Simulation summary

Formula, Symmetry, System, Theory, Remark, Highest Γ-point phonon frequency [1/cm]
WRuAl, P3112, -, DFT-HSE06, without LO-TO splitting, 372
monoclinic CsLa₂NaTe₄, #10, at the lattice parameters of NaLa₂TlTe₄, DFT-PBEsol, without LO-TO splitting, 163
tetragonal B₄N₅Sc, #119, -, SevenNet-l3i5 (machine-learned potential), without LO-TO splitting, 1095
orthorhombic Al₃CuRh₂, #65, -, DFT-r2SCAN, without LO-TO splitting, 354
tetragonal CuPd₃Zn₂, #123, -, DFT-HSE06, without LO-TO splitting, 203
TaAuNi2, I4/mmm, -, DFT-HSE06, without LO-TO splitting, 217
monoclinic Cu₃InO₆Y₂, #12, at 12 GPa, DFT-PBEsol, without LO-TO splitting, 732
trigonal CGe₅, #156, -, PET-OMat-S (machine-learned potential), without LO-TO splitting, 593
cubic InRh₂Zn, #225, at the lattice parameters of LiRh₂In, PBEsol+D3(BJ)-ATM, without LO-TO splitting, 230
tetragonal dihafnium nitride, #141, -, DFT-HSE06, without LO-TO splitting, 545
orthorhombic NiRuTiZn, #47, -, DFT-PBEsol, without LO-TO splitting, 275
rhombohedral CuHfMn₃Zn, #160, -, DFT-HSE06, without LO-TO splitting, 353
orthorhombic C₄NbTaV₂, #47, -, DFT-PBEsol, without LO-TO splitting, 765
monoclinic Ac₄N₂Te₃, #12, -, DFT-HSE06, without LO-TO splitting, 541
monoclinic Hg₃PbSe₃Te, #8, at the lattice parameters of CdHg₃TeSe₃, PET-OMat-S (machine-learned potential), without LO-TO splitting, 173
tetragonal Al₂In, #139, -, DFT-PBEsol, without LO-TO splitting, 266